First-principles data

## CuGaW2O6 (copper gallium tungsten oxide) in R3, #146
r²SCAN results
heat of formation: -1.59 eV/atom